Calculated properties

| crystal | system | functional | dipole moment μ [D] | orbital energy of the HOMO [eV] | calculated E_gap (HOMO-LUMO) [eV] | E_ZPVE [kJ/mol] | standard entropy S° at 298 K [J/(mol K)] | harmonic vibrational frequency of the most intense IR band [1/cm] |
|---|---|---|---|---|---|---|---|---|
| gaseous LaCp2(hmds) | hmds: bis(trimethylsilyl)amido | PBE0-D3(BJ) | 0.19 | -6.27 | 5.55 | 1034.6 | 732 | 1101 |